DFT results

Ti3VC2Sn2 in P3m1 by DFT (PBEsol) → K0 152 GPa
elpasolite Cs2NaInBr6 by DFT (LDA) → calculated minimum vertical band gap 1.657 eV
Ga4Sn2TeS in I-4 by hybrid DFT (HSE06) → calculated energy gap 0.54 eV
Gd3NiAg2 in P4/mmm by DFT (PBEsol) → ΔHf -0.31 eV/atom
YZrSn in P4/nmm by DFT (r2SCAN) (remark: without LO-TO splitting) → highest Γ-point phonon frequency 215 cm-1
Si5C in I-4m2, at 2.5 GPa by GFN1-xTB (tight binding) → electronic density of states near the Fermi level (within about 0.2 eV) 0.068 states/eV per atom
Ag2HOCl in P4mm by RPA@r2SCAN → ΔHf -0.53 eV/atom
BaSr3Mg2Sb4 in Cm by HISS → cell volume per atom 35.4 Å^3/atom
Mg3Hf3NiPd5 in Cmm2, at 8 GPa by PET-MAD-S 1.6 (machine-learned potential) → lowest zone-centre optic mode frequency (negative when imaginary) 41.07 cm-1
TaMo2VSi4 in Pmm2 by optPBE-vdW → electronic density of states near the Fermi level (within about 0.2 eV) 0.579 states/eV per atom
LuBS3 in C2/m by DFT (r2SCAN) → cell volume per atom 17.5 Å^3/atom
Ca4As2ClI in R-3m by hybrid DFT (HSE06) → calculated energy gap 2.26 eV
V2Pb in I4/mmm by DFT (LDA) → electronic density of states near the Fermi level (within about 0.2 eV) 0.663 states/eV per atom, mean Fermi speed 3.058 10⁵ m/s, G_VRH 74.36 GPa, Hill-averaged Young's modulus 192.1 GPa, elastic stiffness constant C11 255.1 GPa, elastic stiffness constant C12 125.0 GPa
Y3Mg in Pm-3m by OFR2 → electronic density of states near the Fermi level (within about 0.2 eV) 1.613 states/eV per atom, mean Fermi speed 2.048 10⁵ m/s
Hg2GeSiAs4 in I-42m by PET-MAD-S 1.6 (machine-learned potential) → cell volume per atom 24.9 Å^3/atom
dinickel germanide in P-62m by PET-OMat-S (machine-learned potential) → cell volume per atom 12.0 Å^3/atom